{"formula": "a-InGaZnO₄ at a low density of 5.24 g/cm³", "case": "Zn atom (bonded to 4 O; 3.29 Å from the defect) at interstitial H (charge +1; as a hydroxyl; nearest metals Zn at 2.4 Å, In at 2.6 Å, Zn at 2.6 Å, Zn at 2.8 Å and In at 2.9 Å)", "xc": "r²SCAN", "remark": "such values missed their lab check; a learned potential made the glass", "C_Q (e²qQ/h) of ⁶⁷Zn [MHz]": 20.7, "EFG asymmetry parameter η": 0.22}